{"compound": "amorphous oxide with a metal composition of In:Ga:Zn = 2:1:1", "system": "O atom (bonded to 2 In and 2 Ga at 1.91 to 2.40 Å), quenched structure 4, no defects", "method": "LAK on r2SCAN geometries", "remark": "such values missed their lab check; a learned potential made the glass", "nuclear quadrupole coupling constant C_Q of ¹⁷O [MHz]": 1.08}
{"compound": "InGaZnO4 (amorphous, low density, 5.53 g/cm³)", "system": "O atom (bonded to 2 In and 1 Zn at 1.94 to 2.07 Å), quenched structure 5, no defects", "method": "LAK on r2SCAN geometries", "remark": "such values missed their lab check; a learned potential made the glass", "nuclear quadrupole coupling constant C_Q of ¹⁷O [MHz]": 4.33}
{"compound": "amorphous oxide with a metal composition of In:Ga:Zn = 2:2:1", "system": "O atom (bonded to 3 In and 1 Zn at 2.06 to 2.19 Å), quenched structure 5, no defects", "method": "LAK on r2SCAN geometries", "remark": "such values missed their lab check; a learned potential made the glass; the sign means little, as η is near 1", "nuclear quadrupole coupling constant C_Q of ¹⁷O [MHz]": -2.55}
{"compound": "amorphous In-Ga oxide (In:Ga = 1:1)", "system": "O atom (bonded to 2 In and 2 Ga; 3.30 Å from the defect) at an O vacancy (charge 0; the missing O was bonded to 1 In and 2 Ga; nearest metals Ga at 1.4 Å, Ga at 1.6 Å, In at 2.6 Å, In at 3.8 Å and In at 3.9 Å)", "method": "HSE06 on r2SCAN geometries", "remark": "such values missed their lab check; a learned potential made the glass", "nuclear quadrupole coupling constant C_Q of ¹⁷O [MHz]": -3.07}